DFT results

Crystal & Symmetry & Case & measured & Method & Remark & Result \\
\hline
MnWO4 & P2/c & neutral W vacancy, 24-atom cell & - & rSCAN & - & computed widest DOS gap near the Fermi level EF 0.338 eV; computed energy of the lowest unoccupied state relative to the highest occupied state 0.338 eV \\
K2Pb2AsSb & P3m1 & bismuth dopant on an antimony site (Bi_Sb), on 1 of 4 sublattice sites & - & HSE06 & - & computed widest DOS gap near the Fermi level EF 0.568 eV; computed energy of the lowest unoccupied state relative to the highest occupied state 0.568 eV \\
HoBi2O4Cl & P4/mmm & Ca substituting for Ho, 1 in 4 & - & HSE06 & doubtful & computed widest DOS gap near the Fermi level EF 2.323 eV; cell spin magnetic moment 11.5 μB; largest local spin magnetic moment μ_spin 3.931 μB \\
CdI2-type SnSe2 & - & bismuth dopant on a selenium site (Bi_Se), on 1 of 18 sublattice sites & undoped SnSe2 (P-3m1): band gap 1.0 eV & HSE06+D3(BJ) & - & computed widest DOS gap near the Fermi level EF 0.314 eV; computed energy of the lowest unoccupied state relative to the highest occupied state 0.000 eV \\